Simulation summary

Within r²SCAN+rVV10, the reaction Si-O + H2S → Si-SH + H-O of one molecule with one Si-O bond in a-SiO2 (1 OH per 6 Si, Si36O75H6 supercell) (one site chosen for a low-lying TS, d(Si–O) = 1.63 Å, ∠Si–O–Si = 136°, 4 O on the attacked Si, 2 Si on the leaving O) (remark: this method missed its lab check on reaction energies; the glass is a bond-switching model) is found to have a reaction energy (from the free gas and the empty glass, negative if favourable) of 0.40 eV.